Computed values

Calculations on the point defect Ir$_\text{Zn}$ in zinc oxide (ZnO) (N↑ − N↓ equivalent to 0 μB at q = +3 and 1 μB at q = +2) with r2SCAN (remark: one charge would lose its carrier to a band) yield a mass-weighted atomic displacement between the relaxed +3 and +2 charge states of 3.52 amu^½ Å and a largest atomic displacement between the +3 and +2 charge states of 0.21 Å.
With HSE06, we obtain for Hf on Al's site next to a vacancy of N in wurtzite AlN in P63mc (net spin 0 μB at charge +2 and 1 μB at charge +1) (remark: the pair isn't bound at some charges) a mass-weighted atomic displacement between the relaxed +2 and +1 charge states of 1.52 amu^½ Å and a largest atomic displacement between the +2 and +1 charge states of 0.14 Å.
With HISS, we obtain for a V$_\text{Ga}$-Zn$_\text{Ga}$ pair in IGZO (InGaZnO$_4$) in P2/m, no. 10 (cation-ordered structure, total magnetic moment 2 μB for q = 0 and 1 μB for q = -1) a mass-weighted atomic displacement between the relaxed 0 and -1 charge states of 5.43 amu^½ Å and a largest atomic displacement between the 0 and -1 charge states of 0.96 Å.
Calculations on a Ta$_\text{Hf}$-Ba$_\text{Hf}$ pair in monoclinic hafnia (N↑ − N↓ equivalent to 0 μB at q = -1 and 1 μB at q = -2) with r2SCAN yield a mass-weighted atomic displacement between the relaxed -1 and -2 charge states of 2.26 amu^½ Å and a largest atomic displacement between the -1 and -2 charge states of 0.23 Å.
Calculations on a V$_\text{O}$-Li$_\text{Ga}$ pair in beta-gallium(III) oxide in C2/m, no. 12 (3 Ga around the O site (mean 1.91 Å) and 6 O around the Ga site (mean 2.00 Å), M = 1 μ_B for charge -1, 0 μ_B for charge -2, charge -2 in its metastable form) with HISS (remark: one charge is never the lowest (negative U)) yield a mass-weighted atomic displacement between the relaxed -1 and -2 charge states of 6.33 amu^½ Å and a largest atomic displacement between the -1 and -2 charge states of 0.66 Å.
Calculations on interstitial O near the interface of monoclinic HfO2(001) on amorphous SiO2 (2.1 Å into the monoclinic HfO2 from interface 1, bonded to 1 O at charge +2, bonded to 1 Hf + 2 Si at charge -2) with HSE06 (remark: one site in one model; a metastable level; includes a wider rearrangement of the stack; the defect moves or rebonds away from this site; not converged with the cell's size; this method missed its lab check; includes rebonding) yield a ΔQ between the relaxed geometries of charge states 0 and -1 of 22.0 amu^½ Å.
Calculations on the point defect F$_\text{O}$ in sinoite (disilicon dinitride oxide) (total magnetic moment 1 μB for q = 0 and 0 μB for q = -1, metastable configuration at q = 0) with HSE06 (remark: one charge is never the lowest (negative U); it has rearranged away from the named sites) yield a mass-weighted atomic displacement between the relaxed 0 and -1 charge states of 6.70 amu^½ Å and a largest atomic displacement between the 0 and -1 charge states of 0.89 Å.
Calculations on the point defect Zn$_\text{Ti}$ in rutile titanium dioxide in P4$_2$/mnm, no. 136 (N↑ − N↓ equivalent to 1 μB at q = -1 and 0 μB at q = -2) with HISS (remark: one charge is never the lowest (negative U); depends on the cell's size) yield a mass-weighted atomic displacement between the relaxed -1 and -2 charge states of 3.12 amu^½ Å and a largest atomic displacement between the -1 and -2 charge states of 0.27 Å.
With HSE06, we obtain for an O vacancy in the near-interface region of SiO$_2$ on strained Si$_{0.75}$Ge$_{0.25}$(110) (matched to Si) (at a depth of 3.4 Å in amorphous SiO$_2$ from interface 2, 2-fold coordinated by Si) (remark: one site in one model; one charge is only metastable; its rebonding leaves an atom further out short of a bond; this method missed its lab check; includes rebonding) a ΔQ between the relaxed geometries of charge states +2 and 0 of 14.5 amu^½ Å.
Calculations on the point defect Ag$_\text{C}$ in carbon (C) in Fd$\bar{3}$m, no. 227 (N↑ − N↓ equivalent to 2 μB at q = -1 and 1 μB at q = -2) with HISS (remark: the spin is unsure) yield a mass-weighted atomic displacement between the relaxed -1 and -2 charge states of 0.85 amu^½ Å and a largest atomic displacement between the -1 and -2 charge states of 0.07 Å.
Calculations on the point defect Ir$_\text{Ge}$ in rutile germania in P4$_2$/mnm, no. 136 (N↑ − N↓ equivalent to 1 μB at q = 0 and 0 μB at q = -1) with r2SCAN yield a mass-weighted atomic displacement between the relaxed 0 and -1 charge states of 0.77 amu^½ Å and a largest atomic displacement between the 0 and -1 charge states of 0.05 Å.
Calculations on Co on Sn's site in rutile SnO2 in P42/mnm (net spin 3 μB at charge 0 and 4 μB at charge -1, in a metastable form at charge 0) with HSE06 (remark: a lower electronic state was found) yield a mass-weighted atomic displacement between the relaxed 0 and -1 charge states of 1.64 amu^½ Å and a largest atomic displacement between the 0 and -1 charge states of 0.13 Å.
With r2SCAN, we obtain for a C$_\text{Si}$-B$_\text{Si}$ pair in β-silicon nitride (N↑ − N↓ equivalent to 0 μB at q = -1 and 1 μB at q = -2) (remark: the pair isn't bound at some charges) a mass-weighted atomic displacement between the relaxed -1 and -2 charge states of 3.19 amu^½ Å and a largest atomic displacement between the -1 and -2 charge states of 0.44 Å.
Calculations on the point defect Si$_\text{i}$ in silicon (Si) (N↑ − N↓ equivalent to 0 μB at q = 0 and 1 μB at q = -1) with DD-r2SCAN yield a mass-weighted atomic displacement between the relaxed 0 and -1 charge states of 1.09 amu^½ Å and a largest atomic displacement between the 0 and -1 charge states of 0.08 Å.
With r2SCAN, we obtain for a H$_\text{i}$-O$_\text{C}$ pair in 4H-silicon carbide (C site with quasi-cubic stacking, spin magnetic moments of 1 μB in the 0 charge state and 0 μB in the -1 charge state, with the 0 state in a metastable atomic configuration) (remark: one charge would lose its carrier to a band) a mass-weighted atomic displacement between the relaxed 0 and -1 charge states of 5.32 amu^½ Å and a largest atomic displacement between the 0 and -1 charge states of 0.91 Å.
Calculations on the point defect Ga$_\text{As}$ in gallium arsenide (GaAs) (N↑ − N↓ equivalent to 0 μB at q = 0 and 1 μB at q = -1) with HSE06 (remark: the spin is unsure) yield a mass-weighted atomic displacement between the relaxed 0 and -1 charge states of 3.38 amu^½ Å and a largest atomic displacement between the 0 and -1 charge states of 0.31 Å.
With HISS, we obtain for Sc on Ga's site next to interstitial N in wurtzite GaN in P63mc (net spin 1 μB at charge 0 and 0 μB at charge -1) a mass-weighted atomic displacement between the relaxed 0 and -1 charge states of 3.51 amu^½ Å and a largest atomic displacement between the 0 and -1 charge states of 0.57 Å.
Calculations on an As vacancy near the interface of In$_{0.5}$Al$_{0.5}$As strained in-plane to the In$_{0.5}$Ga$_{0.5}$As(001) lattice (In$_{0.5}$Al$_{0.5}$As side of interface 2, d = 8.1 Å, NN = 2 Al + 2 In) with HSE06 (remark: one site in one model; one charge is only metastable; this method missed its lab check; includes rebonding) yield a ΔQ between the relaxed geometries of charge states +1 and -1 of 14.7 amu^½ Å.
With DD-r2SCAN, we obtain for a P$_\text{Ge}$-P$_\text{Ge}$ pair in germanium (Ge) (N↑ − N↓ equivalent to 0 μB at q = +2 and 1 μB at q = +1) (remark: the pair isn't bound at some charges) a mass-weighted atomic displacement between the relaxed +2 and +1 charge states of 3.61 amu^½ Å and a largest atomic displacement between the +2 and +1 charge states of 0.21 Å.
Calculations on the point defect O$_\text{i}$ in hexagonal lanthana (total magnetic moment 0 μB for q = 0 and 1 μB for q = -1, metastable configuration at q = -1) with HISS (remark: one charge is never the lowest (negative U)) yield a mass-weighted atomic displacement between the relaxed 0 and -1 charge states of 2.73 amu^½ Å and a largest atomic displacement between the 0 and -1 charge states of 0.10 Å.
With HSE06, we obtain for substitutional N on the O site near the interface of Al$_2$O$_3$ on GaN(0001) (GaN(0001)/a-Al$_2$O$_3$, Ga face, interface 1, 2.7 Å into a-Al$_2$O$_3$, site coordinated by 3 Al) (remark: one site in one model; the glass itself may hold the carrier; includes a wider rearrangement of the stack; not converged with the cell's size; this method missed its lab check; includes rebonding) a ΔQ between the relaxed geometries of charge states +1 and 0 of 20.0 amu^½ Å.
With r2SCAN, we obtain for the point defect N$_\text{O}$ in c-indium(III) oxide (N↑ − N↓ equivalent to 0 μB at q = +5 and 1 μB at q = +4) (remark: it has rearranged away from the named sites; an unsure charge correction; one charge would lose its carrier to a band; the same atoms are lower as another defect) a mass-weighted atomic displacement between the relaxed +5 and +4 charge states of 3.69 amu^½ Å and a largest atomic displacement between the +5 and +4 charge states of 0.37 Å.
Calculations on a V$_\text{Si}$-P$_\text{Si}$ pair in quartz (silica) in P3$_2$21, no. 154 (N↑ − N↓ equivalent to 0 μB at q = -1 and 1 μB at q = -2) with HSE06 (remark: one charge is never the lowest (negative U)) yield a mass-weighted atomic displacement between the relaxed -1 and -2 charge states of 8.17 amu^½ Å and a largest atomic displacement between the -1 and -2 charge states of 0.90 Å.
With HISS, we obtain for a vacancy of Al in zinc-blende AlAs in F-43m (net spin 3 μB at charge 0 and 2 μB at charge -1) (remark: the spin is unsure) a mass-weighted atomic displacement between the relaxed 0 and -1 charge states of 3.90 amu^½ Å and a largest atomic displacement between the 0 and -1 charge states of 0.22 Å.